Q: What does r²SCAN give for RbHSe (P2<sub>1</sub>/m, monoclinic)?
A: The electron effective mass is 0.36 m_e.